First-principles data

Compound	System	Method	Remark	Result
rearranged form of fluorinated β-Ga2O3(010), with terminal F and bridging F	recoil ejection of F from the surface, outermost F coordinated to 1 Ga of the surface, one run after a 5.731 eV kick straight out along the normal, lateral cell area 1.37 nm², 0 K	r2SCAN molecular dynamics	-	normal translational energy En of F at time 7.49 fs 3.97 eV; normal translational energy En of F at time 17.21 fs 2.03 eV; normal translational energy En of F at time 31 fs 1.02 eV; normal translational energy En of F at time 48.72 fs 0.57 eV; normal translational energy En of F at time 69.72 fs 0.39 eV
Si(100)-(2×1):H surface (initially one H per dimer atom) with HF added at a coverage of 0.8 nm⁻²	recoil ejection of F from the surface, outermost F coordinated to 1 Si of the surface, one run after a 7.33 eV kick straight out along the normal, lateral cell area 1.18 nm², 0 K	r2SCAN molecular dynamics	-	normal translational energy En of F at time 75.3 fs 0.96 eV
fluorinated monoclinic HfO2(001), with 7.6 bridging F per nm²	recoil ejection of F from the surface, 1.06 nm² slab at 0 K, outermost F with 2 bonds to substrate Hf, launched at 8.735 eV along the outward normal, single run	r2SCAN molecular dynamics	the fragment may still share charge with the slab where its flight was stopped	normal translational energy En of F at time 5.84 fs 7.67 eV; normal translational energy En of F at time 12.28 fs 5.93 eV; normal translational energy En of F at time 18.36 fs 4.67 eV; normal translational energy En of F at time 26.66 fs 3.56 eV; normal translational energy En of F at time 36.08 fs 2.80 eV; normal translational energy En of F at time 44.72 fs 2.43 eV
initially bare α-quartz SiO2(0001), closed by siloxane bridges, then modified (added HF: 0.7 per nm²)	recoil ejection of F from the surface, outermost F coordinated to 1 Si of the surface, one run after a 8.162 eV kick straight out along the normal, lateral cell area 1.44 nm², 0 K	r2SCAN molecular dynamics	-	normal translational energy En of F at time 6.22 fs 6.01 eV; normal translational energy En of F at time 13.91 fs 3.54 eV; normal translational energy En of F at time 22.9 fs 2.03 eV; normal translational energy En of F at time 34.9 fs 1.25 eV; normal translational energy En of F at time 51.4 fs 0.83 eV
F/TiN(100) at a coverage of 5.6 atoms/nm² on the initially bare surface	recoil ejection of F from the surface, outermost F coordinated to 1 Ti of the surface, one run after a 6.625 eV kick straight out along the normal, lateral cell area 0.71 nm², 0 K	r2SCAN molecular dynamics	the fragment may still share charge with the slab where its flight was stopped	normal translational energy En of F at time 6.85 fs 5.15 eV; normal translational energy En of F at time 14.96 fs 3.46 eV; normal translational energy En of F at time 23.1 fs 2.46 eV; normal translational energy En of F at time 34.72 fs 1.80 eV; normal translational energy En of F at time 47.89 fs 1.52 eV